r²SCAN+rVV10 predicts that HgAgKSe2 (space group C2/m) has a mean Bader basin volume (K) of 21.2 Å³, a mean Bader basin volume (Ag) of 21.7 Å³, a mean Bader basin volume (Hg) of 26.5 Å³ and a mean Bader basin volume (Se) of 34.3 Å³.